DFT results

crystal	space group	case	method	remark	magnetization M [μB per atom]	experiment
Cu2TiO4	Fd-3m	-	r²SCAN+rVV10	-	0.29	-
MoCu3S4	#44	-	HSE06	-	0.12	-
CrAl4	#87	ferromagnetic order	PBEsol	-	0.09	-
ZrMnZn3Hg	#160	-	r2SCAN	-	0.32	-
Rb4IrS4	#12	-	vdW-DF-cx	not the ground state	0.30	-
K2AgMnBr6	C2/m	spins alternating (010) planes	HSE06	-	0.00	-
Fe5In	#164	-	LDA	-	1.82	-
MgV2O5	Cmcm	-	PBEsol+U	-	0.25	-
TiW2Mo3Co7	#160	-	r2SCAN	-	0.76	-
Co2GaGe	#225	[111] axis strained uniaxially by +0.75%	WC	-	0.29	-
SrNi3O4	Cmmm	on the lattice of SrCu3O4	PBEsol	-	0.26	-
GdY3Ti4O12	#6	-	HISS	not the ground state	0.55	-
RbTiBr3	#194	-	M06-SX	-	0.20	-
Sr2FeIr4Ge3	P-4m2	+0.75% uniaxial strain along [110]	MGGAC	-	0.36	-
Pd2Ni	Pnma	spins alternating (010) planes	r2SCAN	doubtful	0.00	-
Fe7InN2	#225	-	LDA	-	0.99	-
nickel(II) perrhenate	#147	↑↑↓ spin order	HSE12s	-	0.06	-
SnReS2Se2	P-3m1	-	LDA	-	0.13	-
TiMn2Se6	P-3m1	-	HSE06	-	0.67	-
Zr2FeCo2	#71	-	SCAN+rVV10	-	0.63	-
NbCoSe2	#115	(001)-plane biaxial strain: +1.2%	rVV10	-	0.10	-
CuGeF6	#2	-	r2SCAN	-	0.12	-
YTiF6	#225	-	PBEsol+SOC	-	0.12	-
MnFeGa	Pnma	-	LDA	-	1.60	-
C8H5NiS5	P21	-	LDA	-	0.05	-
fcc elemental iron	#225	[110] axis strained uniaxially by -1.5%	AM05	-	2.36	Fe (fcc, Fm-3m): saturation moment per atom = 2.5 μB (film, metastable fcc, epitaxial, high-spin, lattice constant 3.65 A)
Ti3Co5	#65	[001] axis strained uniaxially by -0.5%	PBEsol	-	0.07	-
MgY5Mn3Ni3	#44	same cell size and shape as MgSc5Mn3Ni3	r2SCAN	-	0.78	-
Hf2Ir2Co2SnAl	#115	-	LDA	-	0.28	-
C6H18Cr2N12	R-3	+0.8% uniaxial strain along [1-100]	HSE06	-	0.16	-
MnZrO3	R3c	-	r2SCAN	-	0.00	-
CsVAs2O7	#5	(010)-plane biaxial strain: +4.5%	AK13	-	0.18	-